First-principles data

* rhombohedral lanthanum aluminate [#167], point defect Mg<sub>Al</sub>, net spin 1 μB at charge 0 and 0 μB at charge -1: DD-r²SCAN (remark: such values missed their lab check) effective phonon energy at charge 0, 0/-1 configuration coordinate 29 meV, E<sub>rel</sub> (q = -1, from the q = 0 geometry) 1.39 eV, Huang–Rhys factor for lattice relaxation after the charge-state change 0 → -1, evaluated in charge state -1 34, effective phonon energy at charge -1, 0/-1 configuration coordinate 35 meV, 0 K emission peak width (FWHM) for capture of a CBM electron by the 0 charge state 0.64 eV
* α-quartz silica [#154], Al<sub>Si</sub>-Ge<sub>Si</sub> complex, net spin 2 μB at charge +1 and 1 μB at charge 0, in a metastable form at charge +1: HISS (remark: the pair isn't bound at some charges; such values missed their lab check) effective phonon energy at charge +1, +1/0 configuration coordinate 38 meV, E<sub>rel</sub> (q = 0, from the q = +1 geometry) 1.60 eV, Huang–Rhys factor for lattice relaxation after the charge-state change +1 → 0, evaluated in charge state 0 29, effective phonon energy at charge 0, +1/0 configuration coordinate 47 meV
* hexagonal lanthanum oxide [#164], point defect Ni<sub>La</sub>, net spin 6 μB at charge +3 and 5 μB at charge +2: r²SCAN (remark: the same atoms are lower as another defect; the spin is unsure; one charge would lose its carrier to a band; such values missed their lab check) effective phonon energy at charge +3, +3/+2 configuration coordinate 11 meV, E<sub>rel</sub> (q = +2, from the q = +3 geometry) 0.67 eV, Huang–Rhys factor for lattice relaxation after the charge-state change +3 → +2, evaluated in charge state +2 34, effective phonon energy at charge +2, +3/+2 configuration coordinate 13 meV, 0 K emission peak width (FWHM) for capture of a CBM electron by the +3 charge state 0.34 eV
* HZO [#7], point defect Ti<sub>Hf</sub>, net spin 1 μB at charge +1 and 0 μB at charge 0: r²SCAN (remark: the same atoms are lower as another defect; one charge would lose its carrier to a band; such values missed their lab check) effective phonon energy at charge +1, +1/0 configuration coordinate 27 meV, E<sub>rel</sub> (q = 0, from the q = +1 geometry) 1.09 eV, Huang–Rhys factor for lattice relaxation after the charge-state change +1 → 0, evaluated in charge state 0 27, effective phonon energy at charge 0, +1/0 configuration coordinate 34 meV, 0 K emission peak width (FWHM) for capture of a CBM electron by the +1 charge state 0.57 eV
* beta-gallium oxide [#12], Hf<sub>Ga</sub>-V<sub>Ga</sub> complex, on the Ga site with 4 O neighbours at a mean 1.84 Å and the Ga site with 4 O neighbours at a mean 1.84 Å, net spin 2 μB at charge 0 and 1 μB at charge -1: r²SCAN (remark: it has rearranged away from the named sites; one charge is never the lowest (negative U); such values missed their lab check) effective phonon energy at charge 0, 0/-1 configuration coordinate 32 meV, E<sub>rel</sub> (q = -1, from the q = 0 geometry) 0.83 eV, Huang–Rhys factor for lattice relaxation after the charge-state change 0 → -1, evaluated in charge state -1 19, effective phonon energy at charge -1, 0/-1 configuration coordinate 34 meV, 0 K emission peak width (FWHM) for capture of a CBM electron by the 0 charge state 0.41 eV
* monoclinic hafnium oxide [#14], Ba<sub>Hf</sub>-Ta<sub>Hf</sub> complex, net spin 0 μB at charge +1 and 1 μB at charge 0: DD-r²SCAN (remark: one charge is never the lowest (negative U); such values missed their lab check) effective phonon energy at charge +1, +1/0 configuration coordinate 49 meV, E<sub>rel</sub> (q = 0, from the q = +1 geometry) 4.15 eV, Huang–Rhys factor for lattice relaxation after the charge-state change +1 → 0, evaluated in charge state 0 120, effective phonon energy at charge 0, +1/0 configuration coordinate 32 meV
* zinc selenide, point defect Au<sub>Zn</sub>, net spin 2 μB at charge +1 and 1 μB at charge 0: HISS (remark: such values missed their lab check) effective phonon energy at charge +1, +1/0 configuration coordinate 7 meV, E<sub>rel</sub> (q = 0, from the q = +1 geometry) 0.23 eV, Huang–Rhys factor for lattice relaxation after the charge-state change +1 → 0, evaluated in charge state 0 24, effective phonon energy at charge 0, +1/0 configuration coordinate 8 meV, 0 K emission peak width (FWHM) for capture of a CBM electron by the +1 charge state 0.12 eV
* InGaZnO4 [P2/m], Sn on Ga's site next to a vacancy of In, with its cations ordered, on the In site with 6 O neighbours at a mean 2.19 Å, net spin 2 μB at charge +2 and 1 μB at charge +1: r²SCAN (remark: the same atoms are lower as another defect; one charge would lose its carrier to a band; such values missed their lab check) effective phonon energy at charge +2, +2/+1 configuration coordinate 23 meV, E<sub>rel</sub> (q = +1, from the q = +2 geometry) 0.61 eV, Huang–Rhys factor for lattice relaxation after the charge-state change +2 → +1, evaluated in charge state +1 15, effective phonon energy at charge +1, +2/+1 configuration coordinate 30 meV, 0 K emission peak width (FWHM) for capture of a CBM electron by the +2 charge state 0.42 eV
* gallium nitride, Li<sub>Ga</sub>-Sc<sub>Ga</sub> complex, net spin 3 μB at charge +1 and 2 μB at charge 0: DD-r²SCAN (remark: the same atoms are lower as another defect; the spin is unsure; such values missed their lab check) effective phonon energy at charge +1, +1/0 configuration coordinate 34 meV, E<sub>rel</sub> (q = 0, from the q = +1 geometry) 0.71 eV, Huang–Rhys factor for lattice relaxation after the charge-state change +1 → 0, evaluated in charge state 0 16, effective phonon energy at charge 0, +1/0 configuration coordinate 40 meV, 0 K emission peak width (FWHM) for capture of a CBM electron by the +1 charge state 0.38 eV
* zinc-blende GeSi [#216], point defect Zn<sub>Si</sub>, an ordered alloy, net spin 1 μB at charge -1 and 0 μB at charge -2: HSE (remark: such values missed their lab check) effective phonon energy at charge -1, -1/-2 configuration coordinate 18 meV, E<sub>rel</sub> (q = -2, from the q = -1 geometry) 0.15 eV, Huang–Rhys factor for lattice relaxation after the charge-state change -1 → -2, evaluated in charge state -2 6.6, effective phonon energy at charge -2, -1/-2 configuration coordinate 22 meV, 0 K emission peak width (FWHM) for capture of a CBM electron by the -1 charge state 0.14 eV
* rutile SnO2 [P42/mnm], Sc on Sn's site, net spin 1 μB at charge 0 and 0 μB at charge -1: HSE (remark: such values missed their lab check) effective phonon energy at charge 0, 0/-1 configuration coordinate 27 meV, E<sub>rel</sub> (q = -1, from the q = 0 geometry) 1.28 eV, Huang–Rhys factor for lattice relaxation after the charge-state change 0 → -1, evaluated in charge state -1 35, effective phonon energy at charge -1, 0/-1 configuration coordinate 32 meV, 0 K emission peak width (FWHM) for capture of a CBM electron by the 0 charge state 0.54 eV
* tetragonal strontium titanate, point defect Zn<sub>Ti</sub>, net spin 0 μB at charge 0 and 1 μB at charge -1: HSE (remark: one charge is never the lowest (negative U); one vibration describes it poorly; depends on the cell's size; may include a distortion of the host itself; such values missed their lab check) effective phonon energy at charge 0, 0/-1 configuration coordinate 55 meV, effective phonon energy at charge -1, 0/-1 configuration coordinate 27 meV
* anatase titanium dioxide, point defect Ni<sub>Ti</sub>, net spin 1 μB at charge +1 and 0 μB at charge 0: r²SCAN (remark: the same atoms are lower as another defect; such values missed their lab check) effective phonon energy at charge +1, +1/0 configuration coordinate 32 meV, E<sub>rel</sub> (q = 0, from the q = +1 geometry) 1.12 eV, Huang–Rhys factor for lattice relaxation after the charge-state change +1 → 0, evaluated in charge state 0 22, effective phonon energy at charge 0, +1/0 configuration coordinate 45 meV, 0 K emission peak width (FWHM) for capture of a CBM electron by the +1 charge state 0.55 eV
* sinoite (disilicon dinitride oxide), point defect Cu<sub>Si</sub>, net spin 4 μB at charge +1 and 3 μB at charge 0: r²SCAN (remark: one charge would lose its carrier to a band; such values missed their lab check) effective phonon energy at charge +1, +1/0 configuration coordinate 36 meV, E<sub>rel</sub> (q = 0, from the q = +1 geometry) 0.52 eV, Huang–Rhys factor for lattice relaxation after the charge-state change +1 → 0, evaluated in charge state 0 8.2, effective phonon energy at charge 0, +1/0 configuration coordinate 43 meV, 0 K emission peak width (FWHM) for capture of a CBM electron by the +1 charge state 0.50 eV
* h-BN [P63/mmc], B on N's site, net spin 1 μB at charge +1 and 0 μB at charge 0: r²SCAN (remark: one vibration describes it poorly; such values missed their lab check) effective phonon energy at charge +1, +1/0 configuration coordinate 26 meV, Huang–Rhys factor for lattice relaxation after the charge-state change +1 → 0, evaluated in charge state 0 77, effective phonon energy at charge 0, +1/0 configuration coordinate 15 meV, 0 K emission peak width (FWHM) for capture of a CBM electron by the +1 charge state 0.38 eV
* bixbyite indium oxide [#206], Sn<sub>In</sub>-V<sub>In</sub> complex, on the In site with 6 O neighbours at a mean 2.18 Å and the In site with 6 O neighbours at a mean 2.19 Å, net spin 2 μB at charge +2 and 1 μB at charge +1: r²SCAN (remark: one charge would lose its carrier to a band; such values missed their lab check) effective phonon energy at charge +2, +2/+1 configuration coordinate 23 meV, E<sub>rel</sub> (q = +1, from the q = +2 geometry) 0.61 eV, Huang–Rhys factor for lattice relaxation after the charge-state change +2 → +1, evaluated in charge state +1 16, effective phonon energy at charge +1, +2/+1 configuration coordinate 30 meV, 0 K emission peak width (FWHM) for capture of a CBM electron by the +2 charge state 0.40 eV
* gallium arsenide, C<sub>As</sub>-V<sub>As</sub> complex, net spin 1 μB at charge +1 and 0 μB at charge 0: r²SCAN (remark: one charge is never the lowest (negative U); one vibration describes it poorly; one charge would lose its carrier to a band; such values missed their lab check) effective phonon energy at charge +1, +1/0 configuration coordinate 9 meV, Huang–Rhys factor for lattice relaxation after the charge-state change +1 → 0, evaluated in charge state 0 52, effective phonon energy at charge 0, +1/0 configuration coordinate 12 meV, 0 K emission peak width (FWHM) for capture of a CBM electron by the +1 charge state 0.13 eV